We ran LAK on r²SCAN geometries on an O atom (bonded to 4 Zn; 2.66 Å from the defect) at interstitial H (charge -1; as H on metal; nearest metals Zn at 1.7 Å, Zn at 1.7 Å, In at 2.7 Å, In at 3.0 Å and Zn at 3.0 Å) in amorphous In-Zn oxide (In:Zn = 1:5) (remark: such values missed their lab check; a learned potential made the glass; usually not the lowest form at this charge) and found that its ¹⁷O quadrupolar coupling constant C_Q is 3.10 MHz.